Simulation summary

A Ga atom (bonded to 5 O; to 6 O without the defect; 3.74 Å from the defect) at an O vacancy (charge 0; the missing O was bonded to 1 In and 2 Ga; nearest metals Ga at 1.6 Å, Ga at 1.8 Å, In at 2.2 Å, Ga at 3.2 Å and Ga at 3.5 Å) in amorphous In-Ga-O with In:Ga = 1:2 was studied in HSE06 on r²SCAN geometries (remark: such values missed their lab check; a learned potential made the glass), where its ⁷¹Ga quadrupolar coupling constant C_Q equals -23.0 MHz.